Simulation summary

## HBr-induced splitting of In(OH)$_2$(H$_2$O)-PH$_2$ (InP model cluster) at its In–P bond under aqueous conditions, route starting with metal binding of the new group, in 1 M pre-associated etchant with 3 extra explicit solvent waters
ωB97M-V/C-PCM//B3LYP-D4 results
remark: this method missed its lab check; the metal has fewer neighbors than in many solids, so may react far more easily than its film; the metal may hold too few waters; ωB97M-V's barriers on metals are below measured ones
activation free energy at 25 °C (largest rise from the reactants or any earlier minimum): 103.0 kJ mol⁻¹
lg(k/s⁻¹) per bond from Eyring theory at 25 °C and c(preassociated etchant) = 1 mol/L: -5.2

## HF$_2$⁻/NH$_4$⁺ attack on the Si–O bond of Si(NH$_2$)(OH)$_2$–OSiH$_3$ (SiON cluster model) in water, 1 M pre-complexed etchant, +3 explicit H2O, associative route
ωB97M-V/C-PCM//B3LYP-D4 results
remark: this method missed its lab check; probably overstates the barrier, as another protonated group would leave first; a lower path may exist
activation free energy at 25 °C (largest rise from the reactants or any earlier minimum): 61.3 kJ mol⁻¹
lg(k/s⁻¹) per bond from Eyring theory at 25 °C and c(preassociated etchant) = 1 mol/L: 2.1

## rupture of the Si–O linkage of Si(OSiH$_3$)$_2$F-OSiH$_3$ (a molecular model of SiO$_2$) in water on attack by HO$_2$⁻ (whose O–O linkage stays intact), with 3 extra explicit water molecules and 1 M etchant, via an associative route
ωB97M-V/SMD//B3LYP-D4 results
remark: this method missed its lab check; another of the molecules may react from a side branch more easily
activation free energy at 25 °C (largest rise from the reactants or any earlier minimum): 67.6 kJ mol⁻¹
decadic logarithm of the Eyring–Polanyi rate per bond in s⁻¹ at 25 °C with etchant at 1 mol dm⁻³: 1.0

## attack by two HF(aq) on the SiN_x model cluster SiF$_3$-N(SiH$_3$)$_2$ with rupture of the Si–N bond, 1 M pre-complexed etchant, +3 explicit H2O, associative route, alternative to the lowest route found
PBE0-D3(BJ)/SMD//B3LYP-D4 results
remark: this method missed its lab check; ωB97M-V's Si-N barriers are far below those from measured etch rates
activation free energy at 25 °C (largest rise from the reactants or any earlier minimum): 44.0 kJ mol⁻¹

## H$_2$PO$_4$⁻-mediated Si–N bond breaking in the Si(NHSiH$_3$)F$_2$-NHSiH$_3$ cluster model of silicon nitride in water, with 3 extra explicit water molecules and 1 M etchant, via an associative route
LC-ωPBE-D3(BJ)/SMD//B3LYP-D4 results
remark: this method missed its lab check; ωB97M-V's Si-N barriers are far below those from measured etch rates
activation free energy at 25 °C (largest rise from the reactants or any earlier minimum): 38.5 kJ mol⁻¹
decadic logarithm of the Eyring–Polanyi rate per bond in s⁻¹ at 25 °C with etchant at 1 mol dm⁻³: 6.0

## the aqueous cleavage of the Si-Sn bond of SiH2(OH)-SnH3 (a cluster model of SiGeSn) by HF2⁻, 3 further explicit waters, etchant at 1 mol/L, associative path
LC-ωPBE-D3(BJ)/SMD//B3LYP-D4 results
remark: this method missed its lab check; rough, as its top isn't a saddle
activation free energy at 25 °C (largest rise from the reactants or any earlier minimum): 50.8 kJ mol⁻¹
decadic logarithm of the Eyring–Polanyi rate per bond in s⁻¹ at 25 °C with etchant at 1 mol dm⁻³: 3.9

## HF cleavage of Si-C in SiF$_3$-CH$_2$OH(aq), a cluster model of a low-κ film as made or after plasma, with 3 extra explicit water molecules and 1 M etchant, via an associative route
ωB97M-V/C-PCM//B3LYP-D4 results
remark: this method missed its lab check
activation free energy at 25 °C (largest rise from the reactants or any earlier minimum): 126.8 kJ mol⁻¹
decadic logarithm of the Eyring–Polanyi rate per bond in s⁻¹ at 25 °C with etchant at 1 mol dm⁻³: -9.4

## the aqueous cleavage of the Si-N bond of SiF3-NHSi(NH2)3 (a cluster model of silicon nitride) by water (helped by H3PO4), 3 further explicit waters, etchant at 1 mol/L, associative path
ωB97M-V/SMD//B3LYP-D4 results
remark: this method missed its lab check; ωB97M-V's Si-N barriers are far below those from measured etch rates
activation free energy at 25 °C (largest rise from the reactants or any earlier minimum): 20.9 kJ mol⁻¹
decadic logarithm of the Eyring–Polanyi rate per bond in s⁻¹ at 25 °C with etchant at 1 mol dm⁻³: 9.1

## aqueous cleavage of the Si-Si bond of SiH(OSiH3)2-SiH3 (a cluster model of silicon's native oxide) by acid hydrolysis with H3O⁺, direct mechanism with no adduct intermediate, 3 additional explicit waters, etchant concentration 1 mol/L
r2SCAN-D4/SMD//B3LYP-D4 results
remark: this method missed its lab check; probably too high, as the hydronium must stay beside the bond
activation free energy at 25 °C (largest rise from the reactants or any earlier minimum): 149.2 kJ mol⁻¹
decadic logarithm of the Eyring–Polanyi rate per bond in s⁻¹ at 25 °C with etchant at 1 mol dm⁻³: -13.3

## Ge(SiH$_3$)(OH)$_2$–SiH$_3$ + H2O (aqueous Ge–Si cleavage, SiGe cluster model), extra explicit H2O: 2, medium: pure water, mechanism: direct with no adduct
ωB97M-V/SMD//B3LYP-D4 results
remark: this method missed its lab check; ωB97M-V's barriers for Ge and SiGe are far above those from measured etch rates
activation free energy at 25 °C (largest rise from the reactants or any earlier minimum): 163.8 kJ mol⁻¹
log10 of the Eyring rate constant per bond (s⁻¹) in pure water at 25 °C: -15.9

## the aqueous cleavage of the Si-N bond of Si(NHSiH3)(NH2)2-NHSiH3 (a cluster model of silicon nitride) by H2F3⁻, 3 further explicit waters, etchant at 1 mol/L, associative path
LC-ωPBE-D3(BJ)/SMD//B3LYP-D4 results
remark: this method missed its lab check; probably overstates the barrier, as another protonated group would leave first; ωB97M-V's Si-N barriers are far below those from measured etch rates
activation free energy at 25 °C (largest rise from the reactants or any earlier minimum): 42.3 kJ mol⁻¹
decadic logarithm of the Eyring–Polanyi rate per bond in s⁻¹ at 25 °C with etchant at 1 mol dm⁻³: 5.4

## aqueous cleavage of the Si-N bond of Si(NH$_2$)F$_2$-N(SiH$_3$)$_2$ (a cluster model of silicon nitride) by the HO$_2$⁻ anion with its O-O bond intact, with 3 extra explicit water molecules and 1 M etchant, via an associative route other than the lowest route identified
ωB97M-V/SMD//B3LYP-D4 results
remark: this method missed its lab check; rough, as a constrained structure stands in for a saddle; ωB97M-V's Si-N barriers are far below those from measured etch rates
activation free energy at 25 °C (largest rise from the reactants or any earlier minimum): 52.4 kJ mol⁻¹